crystal	symmetry	system	method	remark	result	experiment
rhombohedral ScFClI	R3m, #160	-	r2SCAN+D3(BJ)	-	G_VRH 14.34 GPa; VRH Young's modulus 37.73 GPa; second-order elastic constant C11 101.2 GPa; second-order elastic constant C12 59.77 GPa; second-order elastic constant C13 8.31 GPa	-
tetragonal SrPtGe3	I4mm, #107	-	r2SCAN	-	E_f -0.66 eV/atom	-
TiMnRhSn	F-43m	-	MACE-MPA-0 (machine-learned potential)	-	wavenumber of the lowest-lying optical phonon at the Brillouin zone centre (negative if imaginary) 171.8 1/cm	-
rhombohedral PdAlO2	R-3m, #166	-	SevenNet-0 (machine-learned potential)	-	average volume per atom 10.8 Å³ per atom	-
RbMgP3O6	R3	-	r2SCAN	-	computed bandgap energy 4.58 eV	-
MgMnC2O6	R-3	-1.5% biaxial strain in the (10-10) plane	PET-OMat-S (machine-learned potential)	without LO-TO splitting	highest optical phonon frequency at Γ 1415 1/cm	-
orthorhombic Zr2Mo2C3Si	Imm2, #44	-	r2SCAN	-	E_f -0.15 eV/atom	-
tetragonal Be2CuScTe4	I-42m, #121	-	r2SCAN	without LO-TO splitting	highest optical phonon frequency at Γ 447 1/cm	-
monoclinic SrN3Cl	P21/m, #11	-	N12	-	Debye temperature from elastic constants 341.4 K	-
δ-Al3Ni2	P-3m1, #164	-1% uniaxial strain along [11-20]	r2SCAN	-	avg. transverse strain εT 0.230 %	-
aluminum nitride	-	-1.2% biaxial strain in the (10-10) plane	PBEsol	-	wavenumber of the lowest-lying optical phonon at the Brillouin zone centre (negative if imaginary) 234.8 1/cm; average κL at room temperature 338.7 W m⁻¹ K⁻¹; κ_lat ⊥ c at room temperature 346.8 W m⁻¹ K⁻¹; c-axis component of the lattice thermal conductivity tensor at room temperature 322.7 W m⁻¹ K⁻¹; κl,avg (300 K, no isotope scattering) 339.1 W m⁻¹ K⁻¹	unstrained AlN (2H, P63mc): thermal conductivity = 2.85 W/(cm K); unstrained AlN (wurtzite, P63mc): thermal conductivity = 2.85 W/(cm K) (300 K, highest measured value), thermal conductivity = 260 W/(m K)
hexagonal Cd4Pd2GaAl	P-6m2, #187	-	SevenNet-l3i5 (machine-learned potential)	-	second-order elastic constant C44 11.43 GPa; Voigt-Reuss-Hill Poisson ratio ν_VRH 0.411; longitudinal acoustic velocity (polycrystalline average) 3.533 km s⁻¹; shear sound speed (polycrystalline) 1.370 km s⁻¹; Debye temperature from elastic constants 173.3 K	-